Calculated properties

Task: estimate the ωB97X-D3(BJ) result for gaseous PdOCl⁺ (triplet, cation of: chlorooxopalladium).
Answer: Pd partial atomic charge (Hirshfeld) 0.81 e, O partial atomic charge (Hirshfeld) -0.01 e, Cl partial atomic charge (Hirshfeld) 0.19 e, integrated spin density on the Pd atom (Hirshfeld partitioning) 1.25, integrated spin density on the O atom (Hirshfeld partitioning) 1.59 and integrated spin density on the Cl atom (Hirshfeld partitioning) -0.84

Q: What does ωB97X-D3(BJ) give for gaseous Pd(allyl)(OH)⁻ (doublet, anion of: (allyl)(hydroxo)palladium)?
A: The Pd partial atomic charge (Hirshfeld) is 0.34 e, the Hirshfeld charge of the allyl group is -0.74 e, the Hirshfeld partial charge of the OH fragment is -0.60 e, the integrated spin density on the Pd atom (Hirshfeld partitioning) is 0.58, the Hirshfeld spin population on the allyl ligand is 0.35 and the Hirshfeld spin density on the hydroxide ligand is 0.07.

Q: What does ωB97X-D3(BJ) give for gaseous Pd(allyl)F (name: (allyl)fluoropalladium)?
A: The Pd partial atomic charge (Hirshfeld) is 0.59 e, the Hirshfeld charge of the allyl group is -0.08 e and the F partial atomic charge (Hirshfeld) is -0.51 e.

Q: What does ωB97X-D3(BJ) give for gaseous Pd(allyl)F⁻ (doublet, anion of: (allyl)fluoropalladium)?
A: The Pd partial atomic charge (Hirshfeld) is 0.34 e, the Hirshfeld charge of the allyl group is -0.71 e, the F partial atomic charge (Hirshfeld) is -0.64 e, the integrated spin density on the Pd atom (Hirshfeld partitioning) is 0.58, the Hirshfeld spin population on the allyl ligand is 0.38 and the integrated spin density on the F atom (Hirshfeld partitioning) is 0.04.

Q: What does ωB97X-D3(BJ) give for gaseous Pd(allyl)(OH) (name: (allyl)(hydroxo)palladium)?
A: The Pd partial atomic charge (Hirshfeld) is 0.57 e, the Hirshfeld charge of the allyl group is -0.14 e and the Hirshfeld partial charge of the OH fragment is -0.43 e.

Q: What does ωB97X-D3(BJ) give for gaseous PdCp(OH)⁺ (doublet, cation of: (cyclopentadienyl)(hydroxo)palladium)?
A: The Pd partial atomic charge (Hirshfeld) is 0.84 e, the cyclopentadienyl Hirshfeld charge q(Cp) is 0.36 e, the Hirshfeld partial charge of the OH fragment is -0.20 e, the integrated spin density on the Pd atom (Hirshfeld partitioning) is 0.46, the Hirshfeld α − β electron population of the cyclopentadienyl ligand is 0.35 and the Hirshfeld spin density on the hydroxide ligand is 0.19.

Q: What does ωB97X-D3(BJ) give for gaseous PdF2 (name: palladium difluoride) (remark: a ground state's spin is unsure)?
A: The Pd partial atomic charge (Hirshfeld) is 0.80 e, the Hirshfeld atomic charge of each F is -0.40 e, the integrated spin density on the Pd atom (Hirshfeld partitioning) is 1.58 and the spin population (Hirshfeld) of each fluorine atom is 0.21.

Q: What does ωB97X-D3(BJ) give for gaseous PdF2⁺ (quartet, cation of: palladium difluoride) (remark: a ground state's spin is unsure)?
A: The Pd partial atomic charge (Hirshfeld) is 1.25 e, the Hirshfeld atomic charge of each F is -0.12 e, the integrated spin density on the Pd atom (Hirshfeld partitioning) is 1.97 and the spin population (Hirshfeld) of each fluorine atom is 0.52.

Task: estimate the ωB97X-D3(BJ) result for gaseous PdI2 (name: palladium diiodide).
Answer: Pd partial atomic charge (Hirshfeld) 0.41 e and Hirshfeld atomic charge of each I -0.21 e

Task: estimate the ωB97X-D3(BJ) result for gaseous Pd(OAc)2⁻ (doublet, anion of: bis(acetato)palladium).
Answer: Pd partial atomic charge (Hirshfeld) 0.45 e, Hirshfeld charge on each acetato ligand -0.72 e, integrated spin density on the Pd atom (Hirshfeld partitioning) 0.84 and Hirshfeld spin population on each acetato ligand 0.08

Q: What does ωB97X-D3(BJ) give for gaseous PdMe2 (name: dimethylpalladium)?
A: The Pd partial atomic charge (Hirshfeld) is 0.41 e and the charge per CH3 ligand (Hirshfeld) is -0.21 e.

Task: estimate the ωB97X-D3(BJ) result for gaseous PdO2 (name: palladium dioxide) (remark: a ground state's spin is unsure).
Answer: Pd partial atomic charge (Hirshfeld) 0.70 e, Hirshfeld q_min(O) -0.40 e, max. Hirshfeld charge on one O atom -0.30 e, integrated spin density on the Pd atom (Hirshfeld partitioning) 1.40, minimum Hirshfeld spin population on any O atom -0.64 and maximum Hirshfeld spin population on a single O atom 1.23

Task: estimate the ωB97X-D3(BJ) result for gaseous PdF4⁻ (doublet, anion of: palladium tetrafluoride).
Answer: Pd partial atomic charge (Hirshfeld) 0.84 e, Hirshfeld q_min(F) -0.51 e, max. Hirshfeld charge on one F atom -0.41 e, integrated spin density on the Pd atom (Hirshfeld partitioning) 0.75, minimum Hirshfeld spin population on any F atom -0.01 and maximum Hirshfeld spin population on a single F atom 0.13

Q: What does ωB97X-D3(BJ) give for gaseous Pd(PF3)⁻ (doublet, anion of: (trifluorophosphine)palladium)?
A: The Pd partial atomic charge (Hirshfeld) is -0.32 e, the PF3 Hirshfeld charge is -0.68 e, the integrated spin density on the Pd atom (Hirshfeld partitioning) is 0.72 and the Hirshfeld spin population on the trifluorophosphine ligand is 0.28.